{"compound": "Cu", "space_group": "Fm-3m", "system": "Si-N pair (Si on Cu's site and interstitial N), 108-site supercell, 3.30 Å apart, sharing 3 host neighbours, N beside 6 Cu", "method": "r²SCAN", "change in the relaxation volume on pairing [Å³]": 0.1, "largest displacement of a host atom [Å]": 0.16, "Bader charge of Si [e]": 0.11, "shortest Si-Cu distance [Å]": 2.45, "displacement of Si off the lattice site [Å]": 0.12, "Bader charge of N [e]": -1.21}